[HSE] Ti12CO3N2 (space group Cmm2), at 5 GPa: calculated energy band gap = 0.00 eV